Computed values

Nb5Si3B (#193), at the r2SCAN equilibrium geometry; LAK; a-axis ρ₀λ figure of merit in the constant-mean-free-path approximation 17.9 ×10⁻¹⁶ Ω m²; c-axis ρ₀λ figure of merit in the constant-mean-free-path approximation 14.2 ×10⁻¹⁶ Ω m²; resistivity scaling figure of merit ρλ (constant-λ approximation, from orientation-averaged σ) 16.4 ×10⁻¹⁶ Ω m²
fluorinated (-111)-oriented slab of monoclinic ZrO2 with 18.0 × 10¹⁴ fluorine atoms per cm², ligand transfer F* + BCl3 → Cl* + BFCl2, which hands Cl to a top Zr atom (originally bonded to 5 F and 3 O; already with 2 Cl in place of as many F), surface unit cell of 1.33 nm²; RPBE//r2SCAN+rVV10 (remark: not checked against measurements; the starting surface has a lower form; the surface is metastable, as it has a lower form); E_ads of the reactant prior to reaction (more negative = stronger binding) 0.37 eV
TiN(001)/a-HfO2/a-SiO2/TiN(001) with 1.7 nm⁻² of excess O, O atom (bonded to 1 Al at 1.86 Å and 2 Hf at 2.07 to 2.09 Å; bonded to the added Al; 1.9 Å into the amorphous HfO2 from the electrode's outer plane) at Al on Ti's site (in the electrode's outer plane against the amorphous HfO2) in a stack; r2SCAN ΔSCF (remark: atoms' shifts narrowly missed their lab check; one small model of the interface; the oxide's binding energies are probably too high); O 1s BE (vs. EF, calibrated to one measured line) 530.76 eV
gaseous Ti(NH2)(NMe2)⁺, cation of: amido(dimethylamido)titanium; ωB97M-V//ωB97X-D3(BJ); multiplicity of the most stable spin state 2
hydrogenated amorphous silicon nitride (SiN:H) with 20% H (modelled as Si44N62H26), one N2 molecule, at one cell's lowest site, centred 2.23 Å from the nearest atom of the undisturbed glass, closest contact N to H 2.23 Å; r2SCAN+rVV10 (remark: not checked against measurements; the glass is a bond-switching model; for the intact gas, which may also react with the glass); energy of solution from the gas phase (negative if energetically favourable) 0.10 eV; E_sol(with ZPE) − E_sol(without ZPE) 0.05 eV
gaseous HCN, 10 Pa in 100 Pa of N2; unimolecular rate theory on ωB97M(2)//PBE0-D3(BJ) (remark: the same calculation in ωB97M-V missed its lab check on main-group rates); log k upper limit (base 10, k in s⁻¹) for total one-step unimolecular decomposition at 100 °C -64.5; log k upper limit (base 10, k in s⁻¹) for total one-step unimolecular decomposition at 200 °C -48.8; log k upper limit (base 10, k in s⁻¹) for total one-step unimolecular decomposition at 300 °C -38.5; log k upper limit (base 10, k in s⁻¹) for total one-step unimolecular decomposition at 400 °C -31.3
gaseous Ru(NH2)3, name: triamidoruthenium; binary-encounter-Bethe (BEB) theory on Hartree-Fock orbitals with an ωB97M-V threshold (remark: not checked against measurements; Hartree-Fock's electronic state may differ from DFT's); total cross section for ionization by electron impact at 10 eV 0.208 Å²; total cross section for ionization by electron impact at 12 eV 0.903 Å²; total cross section for ionization by electron impact at 15 eV 2.38 Å²; total cross section for ionization by electron impact at 20 eV 5.12 Å²; total cross section for ionization by electron impact at 30 eV 9.01 Å²; total cross section for ionization by electron impact at 50 eV 12.3 Å²
gas-phase dissociative electron attachment e⁻ + CF3COMe → CF3 + CH3CO⁻, parent molecule: 1,1,1-trifluoroacetone; B2GP-PLYP-D3(BJ)//ωB97X-D3(BJ) (remark: not checked against measurements); thermochemical threshold Eth(0 K) 3.18 eV
amorphous SiO2 with a surface OH concentration of 4.1 × 10¹⁴ cm⁻², etch step (*O)Si(OH)3 + HCOOH(g) → *OH + Si(OCHO)(OH)3(g) (HCOOH breaking the last Si-O back bond; once the site has reacted with 2 H2O), scission of the 1.63 Å bond at the Si with starting Si-O bonds of 1.61, 1.61, 1.63 and 1.65 Å, in-plane cell area 1.45 nm²; HSE06-D3(BJ)//r2SCAN+rVV10 (remark: r2SCAN+rVV10 missed its lab check on barriers; a higher saddle may lie on the way; one patch of a glass that a learned potential made; one site of one small amorphous model; the surface is metastable, as it has a lower form); E(TS) − E(adsorbed reactants) 1.82 eV; transition-state energy relative to the separated reactants 0.88 eV; activation energy of the reverse reaction starting from the adsorbed products 1.30 eV; maximum energy increase from any state to any later state along the reaction path, counting desorption 1.82 eV
gaseous ZnCl2 in the saturated vapor over solid ZnCl2, framework structure, space group I-42d, 2 formula units per primitive cell; rev-vdW-DF2 (remark: this method missed its lab check on differences between like compounds; melting and decomposition are ignored; this functional's sublimation energies depend on the pseudopotentials); amount fraction at the temperature at which the equilibrium vapour pressure is 1 Torr 1
bare TiN(100), S atom (bonded to 2 H, and to Ti of the surface) of intact adsorbed H2S, coverage 0.86 per nm²; r2SCAN ΔSCF on r2SCAN+rVV10 geometries (remark: not checked against measurements); sulfur 2p3/2 core-electron binding energy shift (ΔCEBE) from S bonded to 2 H in gaseous H2S, after addition of the work function of the surface without adsorbate -2.82 eV; initial-state contribution to ΔCEBE(S 2p3/2) w.r.t. S bonded to 2 H in an isolated H2S molecule, with the work function φ of the adsorbate-free slab added 0.80 eV; final-state (FS) term of the S 2p3/2 CLS (ref. S bound to 2 H in H2S gas, adsorbate-free surface WF added) -3.62 eV
CuAu-I ordered InGaAs2 (#115), Ga_As, net spin moment: 0 μB for charge 0, 1 μB for charge -1; HISS (remark: from an extrapolated curve; such barriers missed their lab check, and real ones can be far lower); classical hole capture barrier at charge -1 from the configuration coordinate diagram 0.37 eV
the reaction CCCHCHCHO* + O* → CCCHCCHO* + OH* on Cu(111); rev-vdW-DF2 (remark: this method missed its lab check); ΔE‡ from the separately adsorbed reactants 0.81 eV
neutral Be atom interacting with a neutral Ne atom in vacuum, lowest state found, positive when the dipole vector (− to +) points toward Ne; scalar-relativistic r2SCAN; dipole moment at R = 0.6 Å 3.94 D; dipole moment at R = 0.7 Å 3.95 D; dipole moment at R = 0.8 Å 3.97 D; dipole moment at R = 0.9 Å 3.99 D; dipole moment at R = 1 Å 4.01 D; dipole moment at R = 1.1 Å 4.00 D
clean m-HfO2(-111), one impact of a neutral 5 eV O atom, incident along the normal, aimed at a point 0.1 Å from the highest Hf atom, on a line that passes 1.69 Å from O at the top and 0.10 Å from Hf 0.9 Å below the top, slab at 0 K; r2SCAN molecular dynamics (remark: not checked against measurements; one trajectory, not a mean); no. of slab bonds still broken at the end 0.00
neutral Fe atom interacting with a neutral Ba atom in vacuum, spin treatment: unrestricted, state: lowest found; scalar-relativistic LDA (remark: unlike r2SCAN's); net number of unpaired electrons at 0.4 Å 2; net number of unpaired electrons at 0.5 Å 2
amorphous InGaZnO4, O atom (neighbours Ga at 1.84 Å (which has 5 O), Ga at 1.85 Å (4 O), Zn at 1.91 Å (4 O)), defect-free, quenched sample 7, 1 eV broadening, energy scale calibrated to ZnO's measured peak; r2SCAN with half a core hole (remark: not checked against measurements; a learned potential made the glass); maximum cross-section σ_max of the 1st of 2 O K-edge absorption peaks 1.24 Mb; σ_peak (O K-edge, 2nd of 2 peaks) 1.67 Mb
Y silicate Y-O scission by HF with H3O⁺ (aqueous, cluster model Y(OH)2(H2O)-OSi(OH)3), pathway via initial coordination of the entering group to the metal, an alternative to the lowest one located, 3 additional explicit waters, preassembled etchant at 1 mol/L; LC-ωPBE-D3(BJ)/SMD//B3LYP-D4 (remark: this method missed its lab check; the metal has fewer neighbors than in many solids, so may react far more easily than its film; the metal may hold too few waters; ωB97M-V's barriers on metals are below measured ones; forms with a further bridge, which can be much lower, were left out); Gibbs free energy of activation ΔG‡ at 25 °C for the greatest climb from the reactants or any previously reached minimum 46.9 kJ/mol
reaction of [Pd(H2O)4]²⁺ with C2H7NO in water to give [Pd(C2H7NO)(H2O)2]²⁺ and 2 H2O, ligand, in any protonation state: ethanolamine; PBE0-D3(BJ)/SMD//B3LYP-D4 with no outer waters (remark: the same calculation in ωB97M-V/SMD missed its lab check; the method's mean absolute error on like measurements is 8.8 log units); log stability constant (log₁₀ K) at 25 °C 18.3
interstitial O at the coincidence interface of C54 TiSi2(001) with Ti-terminated TiN(111), most stable site, one solute atom per 1.38 nm², matched at 7:19 surface cells, rotated by 4.2°, TiN strained by -3.1% and -3.6%, with a the shortest axis and c the longest; r²SCAN (remark: an idealized interface, with no sites tried inside the TiN; may not be fully relaxed; the host has moments that may be an artifact; the interface was relaxed in a higher electronic state); nearest Ti neighbor distance of the O solute 1.93 Å; nearest Si neighbor distance of the O solute 2.29 Å; Bader charge of the O solute -1.37 e; local magnetic moment of the O solute from Hirshfeld analysis 0.00 μB; Voronoi cell volume of the O solute 9.9 Å^3
a-In–Ga–Zn–O with cation ratio In:Ga:Zn = 1:3:6, interstitial H (charge 0; as H on metal; nearest metals Zn at 1.8 Å, Zn at 1.8 Å, Ga at 2.4 Å, Ga at 2.7 Å and Zn at 3.0 Å); LAK on r2SCAN geometries (remark: not checked against measurements; a learned potential made the glass; the structure isn't a minimum in HSE06; this form is never the stable one in HSE06); second-moment width √M2 of the full In, Ga and H ESR hyperfine envelope 14.7 mT; overall ESR hyperfine broadening from In, Ga and H nuclei (standard deviation σ, single dominant nucleus excluded) 1.7 mT; spin participation ratio (as a fraction of a cell of about 150 atoms) 0.050
initially bare amorphous Al2O3, after adsorbing 9.9 HCl per nm², removal of one surface atom as H2O(g), 1.11 nm² cell; r2SCAN+rVV10 (remark: not checked against measurements; a rebuilt layer, which a real surface needn't reach; an upper bound; one patch of a glass that a learned potential made); energy cost of removal at the easiest site found, with any ligands abstracted from the surface 1.19 eV
gas-phase reaction Si(CH3)3(NHSi(CH3)3) + Si(NH2)4 → Si(CH3)3(NH2) + Si(CH3)3(NHSi(NH2)3), second reactant: a molecular model of an amino group; surface modeled: silicon nitride; transition-state theory with Eckart tunneling on r2SCAN-D4//ωB97X-D3(BJ) (remark: not checked against measurements; part of the path wasn't followed, so the barrier may be higher); log10 rate constant (cm3 molecule-1 s-1, 100 °C, high-P limit) -35.4; log10 rate constant (cm3 molecule-1 s-1, 200 °C, high-P limit) -31.6; log10 rate constant (cm3 molecule-1 s-1, 300 °C, high-P limit) -29.1; log10 rate constant (cm3 molecule-1 s-1, 400 °C, high-P limit) -27.3
N2H4* → NH2NH* + H* on Mo(110) already carrying 7.1 × 10¹⁴ F adatoms/cm², 1.12 nm² surface supercell; harmonic transition-state theory on rev-vdW-DF2 (remark: this method missed its lab check on clean surfaces' barriers; the layer rearranges into a higher form than its reference, and a lower one may exist; any barrier to entering the layer is left out); log10(sr) at 300 °C, with sr the reactive sticking coefficient without blocking by the layer 0.0